First-principles data

Interstitial Ni in Lu2Hf2O7 (space group C2/m) was studied in the study of a defect (r2SCAN, against HSE06's band edges), where its E_form (mid-gap Fermi level, growth conditions favoring the defect) equals 1.59 eV and its formation energy of the interstitial with the Fermi level at midgap, referenced to the pure element equals 1.59 eV.

Interstitial Zn in inverse spinel Zn2SnO4 (space group Imma) was studied in the study of a defect (r2SCAN, against HSE06's band edges), where its E_form (mid-gap Fermi level, growth conditions favoring the defect) equals -0.29 eV and its formation energy of the interstitial with the Fermi level at midgap, referenced to the pure element equals -0.76 eV.

Within the study of a defect (r2SCAN, against HSE06's band edges), the N(S) defect in CdMgS2 (space group P-4m2, No. 115) is found to have an E_form (mid-gap Fermi level, growth conditions favoring the defect) of 2.75 eV.

The N(i) defect in MgN3Ta2 (space group P63/mcm, No. 193) was studied in the study of a defect (r2SCAN, against HSE06's band edges), where its E_form (mid-gap Fermi level, growth conditions favoring the defect) equals 4.75 eV and its formation energy of the interstitial with the Fermi level at midgap, referenced to the pure element equals 3.72 eV.